Within r2SCAN, Y3PSb2 in P-3m1 (+0.75% biaxial strain parallel to (0001)) is found to have a lattice strain Δd/d0 of the (0001) planes of -0.614 %.